Calculated properties

* 4H-SiC(000-1), with one H on each top C atom, after replacing 1.0 H per nm² by Br, reaction H(surface) + HBr(g) → Br(surface) + H2(g), 0.98 nm² cell: rev-vdW-DF2//r2SCAN+rVV10 (remark: r2SCAN+rVV10 missed its lab check on metals; on the hexagonally stacked one of this polytype's two terraces) average ΔE of reaction over the coverage range from zero to the present coverage 0.39 eV
* clean (111) surface of rhodium, band of the symmetric Rh-F stretch of F bonded to three Rh (one mode per cell) at the reacting site after the step MoF6 → MoF5* + F*, cell area 1.0 nm²: rev-vdW-DF2 (remark: such values missed their lab check in r2SCAN+rVV10; the product may have lower forms) harmonic vibrational frequency 358 cm⁻¹